DFT results

* HfO2 in Pca21, F on O's site next to Y on Hf's site, charge -1, spin 1/2, on the O site with 3 Hf at a mean 2.10 Å, about C1 symmetry, nucleus: Hf with 7 O at 2.04 to 2.27 Å, 5.75 Å from the atom with the most spin: HSE (remark: hardly checked against measurements for such a metal; this charge is never the stable one; the electron may be partly the host's own; the orbital term is left out, and may be large; the isotropic part lacks core polarization) principal ¹⁷⁷Hf hyperfine value (smallest in size) 14.1 MHz, principal ¹⁷⁷Hf hyperfine value (middle in size) 14.6 MHz, principal ¹⁷⁷Hf hyperfine value (largest in size) 15.5 MHz